First-principles data

isolated neutral Mg–Bi diatomic system, lowest electronic state found, positive when Bi carries the partial positive charge by scalar-relativistic r2SCAN -> electric dipole moment at an internuclear distance of 1.2 Å -1.33 D, electric dipole moment at an internuclear distance of 1.3 Å -1.64 D, electric dipole moment at an internuclear distance of 1.4 Å -1.95 D, electric dipole moment at an internuclear distance of 1.5 Å -1.31 D, electric dipole moment at an internuclear distance of 1.6 Å -1.75 D, electric dipole moment at an internuclear distance of 1.8 Å -2.61 D
dissociative electron capture by gaseous HfF(OH)3 to give Hf(OH)3 + F⁻ by ωB97M-V//ωB97X-D3(BJ) (remark: not checked against measurements) -> thermodynamic energy threshold E_thr at 0 K 3.61 eV
amorphous In-Ga-Zn oxide (In:Ga:Zn = 1:2:1), O atom (bonded to 1 In, 2 Ga and 1 Zn; 2.40 Å from the defect) at an O vacancy holding two H (charge +2; as one H on metal and a hydroxyl; the missing O was bonded to 1 Ga and 3 Zn; nearest metals Zn at 1.8 Å, Zn at 1.9 Å, Zn at 2.1 Å, Ga at 2.4 Å and In at 3.4 Å) by LAK on r2SCAN geometries (remark: such values missed their lab check; a learned potential made the glass) -> oxygen-17 quadrupolar coupling C_Q -3.01 MHz
Rh(211) with adsorbed CCH2CHC by rev-vdW-DF2 (remark: this method missed its lab check) -> formation energy relative to CH4(g) and H2(g) 3.46 eV
hydrogenated amorphous carbon (a-C:H) with 36% H (modelled as C96H54), one HCl molecule, at one cell's bottleneck, in a ring of 25 C atoms, centred 1.47 Å from the nearest atom of the undisturbed glass, closest contact H to H 1.94 Å by r2SCAN+rVV10 (remark: not checked against measurements; the glass is a bond-switching model; for the intact gas, which may also react with the glass) -> overall permeation barrier along the optimal minimum-energy path (MEP) through the glass, referenced to the isolated gas species 2.20 eV, overall diffusion barrier along the optimal minimum-energy path (MEP) through the glass, referenced to the lowest-energy site 2.05 eV, ZPE correction to the activation energy of permeation 0.08 eV
SrNi2Ge2 (space group I4/mmm, #139), geometry optimized at the r²SCAN level by r2SCAN + spin-orbit coupling + Boltzmann transport with a constant mean free path (remark: the same calculation in r2SCAN missed its lab check) -> weak-field ordinary Hall coefficient at 295 K with the magnetic field along the a axis 0.168 ×10⁻¹⁰ m³/C, low-field ordinary Hall coefficient RH at 295 K for B ∥ c 0.439 ×10⁻¹⁰ m³/C, ordinary RH at 295 K (low-field limit, directional average, negative if electron-like) 0.259 ×10⁻¹⁰ m³/C
beta-silicon nitride (space group P63/m, #176), As-for-N substitution (As_N), charge +2, on the N site with 3 Si at 1.73 Å, atom: N with 3 Si at 1.89 Å and 1 As at 2.05 Å, 2.0 Å from the defect by PBEsol ΔSCF on r2SCAN geometries (remark: such values missed their lab check) -> N 1s BE shift referenced to the same crystallographic site in the pristine host 2.69 eV, N 1s core-level shift with respect to the site-averaged pristine bulk value 2.40 eV
NbAs (space group I41md), free-standing 0.52 nm thick (100) film, 3 atomic layers, 300 K, current along [001] by r2SCAN meta-GGA (remark: not checked against measurements; magnetic here, unlike the bulk, perhaps spuriously) -> ballistic conductance per unit width for a Fermi level shift of -0.2 eV 1.48 G₀/nm, ballistic conductance per unit width for a Fermi level shift of -0.1 eV 1.54 G₀/nm, ballistic conductance per unit width for a Fermi level shift of +0.1 eV 1.15 G₀/nm, ballistic conductance per unit width for a Fermi level shift of +0.2 eV 1.48 G₀/nm
atomic Cl adsorbed on a free monolayer of MoS2, 0.72/nm² coverage by HSE06-D3//r2SCAN+rVV10 (remark: not checked against measurements) -> electronic adsorption energy ΔE_ads, exothermic negative -0.80 eV, binding energy relative to ½ Cl2 (negative = more stable than ½ Cl2) 0.51 eV
iridium monosilicide (space group Pnma, #62), C_i diffusion, [010] direction, where diffusivity is lowest by PBEsol + harmonic transition-state theory on rescaled r2SCAN geometries and vibrations (remark: not checked against measurements) -> log10 of the diffusion coefficient in m²/s at 100 °C -26.1, log10 of the diffusion coefficient in m²/s at 400 °C -17.3, log10 of the diffusion coefficient in m²/s at 800 °C -13.2, apparent activation energy of the diffusion coefficient at 400 °C 1.46 eV, common logarithm of the diffusion frequency factor D₀ in m²/s at 400 °C -6.3
2×1 reconstruction of Si(100) with one NH2 and one H coadsorbed on each dimer and NH2 at the same end of every dimer in a row, reaction NH2* + BuSH → SBu* + NH3 (BuSH = butanethiol), 10 Pa gas pressure, 1.18 nm² cell by transition-state theory on rev-vdW-DF2//r2SCAN+rVV10 (remark: this method missed its lab check on sticking probabilities) -> log10 of the net turnover frequency in s⁻¹ at 150 °C, neglecting competing reactions -2.8, log10 of the net turnover frequency in s⁻¹ at 250 °C, neglecting competing reactions -2.7, log10 of the net turnover frequency in s⁻¹ at 350 °C, neglecting competing reactions -2.6, log10 of the net turnover frequency in s⁻¹ at 450 °C, neglecting competing reactions -2.5
atomic O on Cp-precovered Ru(0001) (1.9 Cp/nm²), 1.59 nm² of surface per periodic cell by r2SCAN+rVV10//rev-vdW-DF2 (remark: the same calculation in rev-vdW-DF2 missed its lab check on clean surfaces) -> formation energy relative to H2O(g) and H2(g) -0.64 eV
ordered Hf0.5Zr0.5O2 (space group Pc, #7), La-for-Zr substitution (La_Zr), polar orthorhombic phase, Hf and Zr in alternate (001) planes, charge +1, spin 1, about C1 symmetry, nucleus: O with 1 Zr at 2.02 Å, 1 Hf at 2.13 Å, 1 O at 2.31 Å and 1 La at 2.51 Å, 2.31 Å from the atom with the most spin by r2SCAN on HSE06 geometries (remark: a lower, rearranged state exists; the defect's images may have set the spin's place) -> e²qQ/h for ¹⁷O -5.49 MHz, N↑ − N↓ in the atom's Voronoi cell 0.350 electrons
wz-AlN:Mg,Ti with 16.7% Mg and 16.7% Ti as percentages of all cation sites, single-domain (0001) epitaxial film, 0% biaxial strain, alloy modeled by one Al32Mg8Ti8N48 SQS by DFT (PBEsol) (remark: not checked against measurements) -> stiffness tensor element c11 309 GPa, stiffness tensor element c12 136 GPa, stiffness tensor element c13 119 GPa, stiffness tensor element c33 235 GPa, stiffness tensor element c44 93 GPa
O2 interstitial in amorphous InGaZnO4 with a low mass density of 4.75 g cm⁻³, site next to a void, relaxing at q = 0 to triplet O2 with no O–metal bonds by DD-PBE0 (remark: a learned potential made the glass; not checked against measurements, and a related check on crystals missed; one site in one model) -> (0/−1) charge transition level below the CBM 0.99 eV
180° domain wall on the (31-40) plane in wurtzite ZnS, kinked IDB*, kink spacing 3½ cells, migrating by kink motion, -2% biaxial strain perpendicular to the polar axis by HSE06 on r2SCAN+rVV10 geometries (remark: not checked against measurements; small changes of the gap are unreliable) -> computed E_gap (of a single domain, on the supercell's k-mesh) 3.4 eV, computed E_gap (with the walls, on the supercell's k-mesh) 3.4 eV, upward shift of the valence band top from its single-domain position 0.00 eV, CBO relative to a single domain 0.05 eV